First-principles data

monoclinic HfO₂ (P2₁/c), complex of sulfur substituting for oxygen and sulfur substituting for oxygen, most stable geometry for each charge state; r2SCAN meta-GGA (remark: the supercell may bias an open shell's anisotropy; not checked against measurements); lowest principal value of the elastic dipole tensor for q = -1, E_F = E_VBM (positive = expansive): 3.0 eV; middle principal elastic dipole moment at charge -1, Fermi level at VBM (sign convention: positive expands the crystal): 25.1 eV; P_max(q = -1, E_F = E_VBM), largest eigenvalue of the elastic dipole tensor (positive = expansion): 32.5 eV